{"formula": "orthorhombic InSbSe3", "sg": "Cmc2_1", "xc": "rVV10", "E_f [eV per atom]": -0.4}
{"formula": "LaAl3O6", "sg": "C2/c", "xc": "MACE-MPA-0 (machine-learned potential)", "E_f [eV per atom]": -3.3}
{"formula": "Ba2CuO4", "sg": "I4/mmm", "xc": "HSE06 hybrid DFT", "remark": "doubtful: it includes the strain energy of another functional's geometry", "E_f [eV per atom]": -1.6}
{"formula": "rhombohedral WIr3ZrHf", "sg": "R3m", "xc": "r2SCAN meta-GGA", "E_f [eV per atom]": -0.7}
{"formula": "cubic RhCa8", "sg": "Fm-3m", "xc": "r2SCAN meta-GGA", "E_f [eV per atom]": -0.1}
{"formula": "orthorhombic Ge7C", "sg": "Pmm2", "xc": "PET-OMat-S (machine-learned potential)", "E_f [eV per atom]": 0.3}
{"formula": "YPd6Zn5", "sg": "Cmmm", "xc": "SOGGA", "remark": "doubtful: it includes the strain energy of another functional's geometry", "E_f [eV per atom]": -0.6}
{"formula": "tetragonal CuAuCaGe2", "sg": "I-4m2", "xc": "PET-OMAD-S (machine-learned potential)", "E_f [eV per atom]": -0.4}